When Bi4 O7 (space group P$\bar{1}$) (biaxial ε$_∥$ = +2%, (001) plane) is calculated with DFT-r2SCAN, the lowest zone-center optical phonon frequency (negative if imaginary) is 41.28 1/cm, the mean high-frequency relative permittivity is 6.017 and the long-wavelength index of refraction (isotropic average) is 2.453.